gas-phase abstraction Cu(iPr-amd) + H → Cu(CH3CH(CH3)NC(CH2)NCH(CH3)CH3) + H2, iPr-amd: N,N'-diisopropylacetamidinate
functional: ωB97M-V//ωB97X-D3(BJ)
remark: this method missed its lab check on activation energies
activation enthalpy at 298 K (from separated reactants, doublet path): 30.8 kJ/mol

diamond cubic Si (space group Fd-3m), interstitial C next to interstitial O, charge +1, spin 1/2, about Cs symmetry, nucleus: Si with 4 Si at 2.32 to 2.36 Å, 3.42 Å from the atom with the most spin, mean of 2 alike
functional: r2SCAN on HSE06 geometries
remark: sensitive to the k-mesh; rough, as it's sensitive to the k-mesh; the isotropic part lacks core polarization
isotropic ²⁹Si hyperfine coupling a: -28.2 MHz
axial ²⁹Si hyperfine coupling b (A∥ = a + 2b): -5.41 MHz